2H-tungsten diselenide (P63/mmc, No. 194), under biaxial strain of -3% in the (0001) plane by PBE+D3(BJ) → strain normal to the (0001) plane 1.211 %